formula; symmetry; system; functional; remark; result
MnB4; -; (010) film, about 11 Å thick, with Ga for the outermost B; r²SCAN; doubtful; work function Φ 4.41 eV
YPSe; Cm; S substituting for P (site 1 of 2), 1 in 10; HSE06; -; "theoretical largest eigenvalue gap in the neighborhood of the Fermi level 0.285 eV; theoretical electronic gap between occupied and empty levels 0.000 eV"